Calculated properties

## Si-I, hydrogen–sulfur complex (H_i–S_Si), charge +1, atom: S with 3 Si at 2.33 Å, part of the defect
HSE06 ΔSCF on r²SCAN geometries results
remark: such values missed their lab check, which had only other elements; one k-point can split like atoms by about 0.3 eV; less sure, as charge may have moved towards the hole
core-level S 2p binding-energy shift (relative to S on Si's site at charge 0): 0.63 eV

## alpha-quartz SiO2 (space group P3221), sulfur–sulfur complex (S_O–S_O), charge 0, atom: S with 2 Si at 2.08 to 2.09 Å, part of the defect
r²SCAN ΔSCF results
remark: such values missed their lab check, which had only other elements
core-level S 2p binding-energy shift (relative to S on O's site at charge 0): 0.01 eV
initial-state part of the S 2p shift (relative to S on O's site at charge 0): 0.05 eV
final-state (screening) part of the S 2p shift (relative to S on O's site at charge 0): -0.04 eV

## 2H-WS2 (space group P63/mmc), vacancy of S next to interstitial H, 2H polytype, at the measured lattice, charge +1, atom: S with 3 W at 2.39 to 2.41 Å, 4.0 Å from the defect
PBEsol ΔSCF on r²SCAN geometries results
remark: such values missed their lab check, which had only other elements
core-level S 2p binding-energy shift (relative to the perfect crystal): 0.48 eV

## wurtzite ZnO (space group P63mc), Ag on Zn's site next to S on O's site, charge +3, atom: S with 2 O at 1.62 Å, 1 Ag at 2.32 Å and 1 Zn at 2.71 Å, part of the defect
r²SCAN ΔSCF results
remark: such values missed their lab check, which had only other elements
core-level S 2p binding-energy shift (relative to S on O's site at charge 0): 5.27 eV
initial-state part of the S 2p shift (relative to S on O's site at charge 0): 5.27 eV
final-state (screening) part of the S 2p shift (relative to S on O's site at charge 0): 0.00 eV

## monoclinic HfO2, sulfur–carbon complex (S_O–C_O), charge -2, on the O site with 4 Hf at 2.14 to 2.25 Å and the O site with 3 Hf at 2.04 to 2.14 Å, atom: S with 5 Hf at 2.37 to 3.16 Å and 8 O at 2.68 to 3.03 Å, part of the defect
PBEsol ΔSCF on r²SCAN geometries results
remark: such values missed their lab check, which had only other elements
core-level S 2p binding-energy shift (relative to S on O's site at charge 0): -0.38 eV